* NaAsS₂ [C2/c, No. 15]: LDA electron effective mass 0.40 m_e